{"compound": "RbCu2TaTe4", "space_group": "Ama2", "method": "r²SCAN+rVV10", "bulk modulus [GPa]": 24}